Computed values

a 4-atom Nb cluster on bare GaN(10-10) (lowest form found, unreacted with the surface) was studied in HSE06+D3(BJ)//r2SCAN+rVV10 (remark: the same calculation in r2SCAN+rVV10 missed its lab check; rests on an intact structure that is metastable against reacting with the surface; the flat form isn't level), where its energy to split into adsorbed clusters of 2 and 2 atoms equals 1.97 eV. the reaction Ti(N(CH3)2)4(g) + 1/2 Si2H6(g) → TiSi(s) + 4 CH3NCH2(g) + 7/2 H2(g) was studied in rev-vdW-DF2 (remark: this method missed its lab check, putting depositions too far uphill), where its electronic reaction energy equals 4.81 eV, its reaction free energy with each gas at 1 bar (200 °C) equals 0.28 eV, its reaction free energy with each gas at 1 bar (300 °C) equals -0.51 eV and its reaction free energy with each gas at 1 bar (400 °C) equals -1.31 eV. SF6 adsorbed on freestanding monolayer h-BN (adsorbed without dissociation, 0.74/nm²) was studied in ωB97M-V//r2SCAN+rVV10 (remark: not checked against measurements), where its adsorption energy (negative if bound) equals -0.25 eV. Within r2SCAN molecular dynamics, the recoil ejection of Al(OH) from the surface of AlN(0001), with OH on three in four of the top Al atoms and H2O on the rest (kick along the outward normal to the group Al(OH) as a whole, which has 3 Al-N bonds to the surface and whose Al lies 2.28 Å below the highest atom, 1.00 nm² cell at 0 K, one trajectory after a recoil of 12.62 eV) (remark: may be off, as the trajectory didn't conserve energy well) is found to have a rise of the Al(OH) (at 120.03 fs) of 3.52 Å, a rise of the Al(OH) (at 150.03 fs) of 4.00 Å and a rise of the Al(OH) (at 181.53 fs) of 4.52 Å. The reaction Ga-N-H* + TaCl5 → Ga-N-TaCl4* + HCl (next cycle's ligand exchange; following N-H* + GaMe3 → N-GaMe2* + CH4 and then N-GaMe2* + NH3 → N-GaMe(NH2)* + CH4 and then N-GaMe(NH2)* + NH3 → N-Ga(NH2)2* + CH4; the grafted Ga is bonded to one N and one NH2 of the surface) on β-Si3N4(0001) with respective NH2 and NH surface densities of 6.0 and 6.0 nm⁻² (slab area 1.50 nm² per cell) was studied in rev-vdW-DF2//r2SCAN+rVV10 (remark: r2SCAN+rVV10 missed its lab check on barriers), where its activation barrier (from an intermediate) equals 0.71 eV, its transition-state energy (relative to the separated reactants) equals -1.40 eV, its reverse barrier (from an intermediate) equals 0.45 eV and its overall barrier (largest rise from any state to a later one, desorption included) equals 1.05 eV. the transition state of the gas-phase protolysis Ru(CH3)Cp(CO)2 + HCOOH → Ru(HCOO)(CH3)(CO)2 + CpH (singlet PES) was studied in ωB97X-V, where its magnitude of the imaginary frequency equals 465 cm-1 and its total Hirshfeld charge on the first reactant's atoms equals -0.08 e. polar orthorhombic Pca2₁ Hf0.5Zr0.5O2 with an O vacancy at the 180° domain wall on (010) (with the tetragonal pattern kept and the polar layers in register, cations ordered in planes that alternate along c, at -1% biaxial strain across the polar axis, charge 0, defect at (0.25, 0.75, 0.25) of the non-polar parent's cell, 3-fold O site, one defect per 53 Å² of wall, wall moving with oxygen staying in its cation tetrahedron) was studied in LDA on r2SCAN+rVV10 geometries (remark: not checked against measurements; may be far too low, as this method favours a form midway through the step), where its barrier for the same area of wall without the defect equals 0.025 eV. Sr on Hf's site in monoclinic HfO2 (space group P21/c) (charge -1, spin 1/2, about C1 symmetry, nucleus: O with 2 Hf at 2.02 to 2.09 Å, 1 O at 2.09 Å and 1 Sr at 2.38 Å, with the most spin) was studied in PBEsol on HSE06 geometries (remark: this charge is never the stable one), where its isotropic ¹⁷O hyperfine coupling a equals -35.1 MHz, its axial ¹⁷O hyperfine coupling b (A∥ = a + 2b) equals -76.1 MHz, its quadrupole coupling eQVzz/h of ¹⁷O equals -7.23 MHz and its net spin on the atom (in its Voronoi cell) equals 0.481 electrons. near-surface diffusion of atomic S into the Rh(100) slab (1.7 S per nm², inward diffusion, most stable site on the surface to most stable site at 2.15–4.3 Å depth) was studied in BEEF-vdW + harmonic transition-state theory on rescaled rev-vdW-DF2 geometries and vibrations (remark: not checked against measurements; the saddle leads to a state with a displaced host atom), where its log10 of the rate constant in s⁻¹ (200 °C) equals -34.6, its log10 of the rate constant in s⁻¹ (300 °C) equals -26.3 and its log10 of the rate constant in s⁻¹ (400 °C) equals -20.5. An O atom (of a hydroxyl; neighbours Ga at 1.87 Å (which has 4 O), In at 2.20 Å (5 O); H at 0.975 Å; 0.97 Å from the defect) at interstitial H (charge +1; as a hydroxyl; nearest metals Ga at 2.4 Å, In at 2.6 Å, Ga at 2.7 Å, Zn at 2.9 Å and Ga at 3.2 Å) in amorphous In-Ga-Zn oxide (In:Ga:Zn = 1:3:2) was studied in LAK ΔSCF on r2SCAN geometries (remark: a learned potential made the glass; without the cell's charged background, about 0.2 eV higher per unit of positive charge), where its core-level O 1s binding-energy shift (relative to its element's mean in the defect-free film) equals 1.77 eV. an added Ni atom in a-Si2N2O (net charge -1, mean of per-cell minimum-energy sites) was studied in r²SCAN (remark: a learned potential made the glass; the guest binds to a flaw of the glass in some cells), where its Bader charge of Ni equals 0.31 e and its net spin moment equals 1 μB. A Ga atom (with a share of the trapped electrons; neighbours O at 1.86, 1.90 and 1.99 Å; nearest metal Ga at 2.41 Å; 3.02 Å from the defect) at interstitial H (charge -1; as a hydroxyl; nearest metals Ga at 2.6 Å, Ga at 2.7 Å, Ga at 2.8 Å, Ga at 2.9 Å and Ga at 3.0 Å) in a-In-Ga-O (cation ratio In:Ga = 1:5) was studied in r²SCAN (remark: a learned potential made the glass; metals trap two of the electrons, and in HSE06 such forms are almost never as stable as charge +1; includes a lasting rearrangement of the glass), where its gain of s electrons in the atom's sphere (relative to the same atom without the defect) equals 0.10. Within B2GP-PLYP-D3(BJ)//ωB97X-D3(BJ), the gas-phase dissociative ionization e⁻ + TeMePh → TePh + CH3⁺ + 2 e⁻ (remark: not checked against measurements) is found to have a thermochemical threshold energy at 0 K of 11.89 eV. H2* → 2 H* on CO-precovered Ru(0001) (5.9 CO/nm²) (cell cross-section 1.02 nm^2) was studied in harmonic transition-state theory on r2SCAN+rVV10//rev-vdW-DF2 (remark: the same calculation in rev-vdW-DF2 missed its lab check on clean surfaces' barriers), where its log10 of the backward rate constant in s⁻¹ (300 °C, per site at unit coverages) equals 7.0 and its log10 of the reaction probability per collision from the gas (300 °C, if the layer doesn't block it) equals 0.0. Within ωB97X-D3(BJ), the protolysis reaction ReF6(g) + (CH3)3CNH2(g) → Re((CH3)3CNH)F5(g) + HF(g) is found to have an activation entropy at 298 K and 1 bar (from separated reactants, doublet path) of -185.2 J/(mol K) and a zero-point contribution to the activation enthalpy (from separated reactants, doublet path) of 1.5 kJ/mol. Within LAK on r2SCAN geometries, an O atom (bonded to 3 In and 1 Zn at 1.96 to 2.36 Å) in amorphous In-Ga-Zn-O (In:Ga:Zn = 3:1:1) (defect-free, melt-quenched sample 5) (remark: such values missed their lab check; a learned potential made the glass) is found to have a quadrupole coupling C_Q of ¹⁷O of -2.10 MHz.